DFT results

compound	symmetry	system	theory	remark	result
CNbV	P3m1, No. 156	-	r²SCAN	-	average volume per atom 12.5 Å3/atom
BaS₃Ta	P6₃/mmc, No. 194	-	r²SCAN	-	transport spin polarization (negative if minority spins dominate) 0.00 %; ħω_p (minimum over directions) 1.40 eV; maximum directional plasma frequency ωp,max 3.81 eV; resistivity–mean free path product 46.7 10⁻¹⁶ Ω m²; ρ × λ (best axis) 24.6 10⁻¹⁶ Ω m²; resistivity times electron mean free path along the axis where the product is largest 84.8 10⁻¹⁶ Ω m²
C₃SiZr₄	P6₃/mmc, No. 194	-	r²SCAN	-	density 6.06 g/cm3; decomposition energy ΔEd (compound minus competing phases) 54 meV per atom; E_coh per atom 7.22 eV atom⁻¹; DOS(EF) 0.24 per eV per atom
C₃NZr₄	R3̄m, No. 166	-	r²SCAN	-	E_form -1.28 eV atom⁻¹
BaS₄Sn₃	Pm, No. 6	-	r2SCAN+rVV10	-	E_form -0.99 eV atom⁻¹
NdGeF	Cmcm	-	r²SCAN	4f moments left out	net magnetization 0.00 μB per atom
Cu₆Sn₅Y₃	Immm, No. 71	-	r²SCAN	-	electron–phonon coupling constant times mean square phonon energy in r2SCAN 51 meV²; α²F-weighted log-average phonon energy from r2SCAN 10.9 meV
Mg₅Zn₆	Cmmm, No. 65	-	r²SCAN	-	B0 60 GPa
O₉Pb₂V₃	Cc, No. 9	temperature: 300	Boltzmann equation in PET-OMat, on a structure that the potential relaxed and DFT didn't	-	mean relative phonon linewidth at room temperature (BTE, machine-learning potential) 14.89 %
RhZr	Cmcm, No. 63	-	r²SCAN	-	B0 168 GPa
O₇Ti₂Zn₃ (401) surface	Cmc2₁, No. 36	-	r²SCAN	-	surface energy γ 1.22 J m-2
CaLaN₄	C2, No. 5	-	r2SCAN, harmonic	-	frequency of the lowest-lying optic mode at the Brillouin-zone centre (r²SCAN, imaginary taken as negative) 139 1/cm; highest zone-centre mode frequency from r²SCAN, neglecting LO–TO splitting 1477 1/cm; minimum r2SCAN phonon frequency at cell-doubling zone-boundary points (negative if imaginary) 55 1/cm; largest imaginary phonon frequency (r2SCAN, given as negative, 0 if none) 0 1/cm; ω_max (r2SCAN) 1477 1/cm; mean vibrational frequency from the r²SCAN functional 374 1/cm
Fe₃ScSi₂ (202̄1) surface	P6/mmm, No. 191	-	r²SCAN	-	surface energy γ 2.12 J m-2
Li₃LuO₃	R3̄, No. 148	-	HSE	-	average volume per atom 10.5 Å3/atom
N₂SiSr	P2₁/c, No. 14	-	r²SCAN	-	a-axis lattice thermal conductivity at room temperature (r2SCAN, phonon BTE) 3.57 W m⁻¹ K⁻¹; κ_lat,b (300 K, BTE, r2SCAN) 4.37 W m⁻¹ K⁻¹; κph ∥ c (300 K, BTE, r2SCAN) 5.43 W m⁻¹ K⁻¹; phonon mean free path at 50% cumulative lattice thermal conductivity at room temperature (BTE, r2SCAN) 5.5 nm; direction-averaged phonon thermal conductivity of the isotopically pure crystal at room temperature from the Boltzmann transport equation with r2SCAN 4.30 W m⁻¹ K⁻¹; relative weight of four-phonon processes in the scattering of heat-conducting phonons at room temperature (r2SCAN Boltzmann transport) 10.2 %
barium metagermanate	P6₃/mmc, No. 194	-	r²SCAN	-	net magnetization 0.00 μB per atom